| formula | symmetry | system | method | remark | result |
|---|---|---|---|---|---|
| ordered Cd$_{0.5}$Mg$_{0.5}$S | Pmn2$_1$, orthorhombic | +1.2% [001] uniaxial strain | optB88-vdW | - | theoretical band gap 1.83 eV |
| CoWF6 | R-3 | on the lattice of MnWF6 | PBEsol | without LO-TO splitting | top optical phonon 590 cm⁻¹ |
| Nb$_2$TaSiC$_4$ | P3m1, trigonal | under an applied pressure of 4.5 GPa | r2SCAN | - | lowest optical phonon at the zone centre (negative if imaginary) 77.93 cm⁻¹ |
| In$_3$Cu$_2$Sc | P6/mmm, hexagonal | - | MS-B86bl | - | energy of formation -0.04 eV per atom |